3C-carborundum, silicon self-interstitial, 3C polytype, charge +2, spin 1, about C3v symmetry, nucleus: C with 4 Si at 1.87 to 1.91 Å, 4.73 Å from the atom with the most spin, mean of 3 alike / r2SCAN on HSE06 geometries (remark: the ground state is unsure; the cell is far too small for this state) / net spin on the atom (in its Voronoi cell): 0.006 electrons